Simulation summary

- T′-Nd2CuO4 [I4/mmm], +5.4% shear strain between [100] and [001]: SevenNet-0 (machine-learned potential) E_strain 4.314 meV per atom, shear stress σ_s 1.856 GPa
- wurtzite CdS [P6₃mc, No. 186], +0.75% isotropic strain within the (0001) plane: Stillinger-Weber (force field) E_strain 1.196 meV per atom, mean biaxial stress (tension positive) 1.016 GPa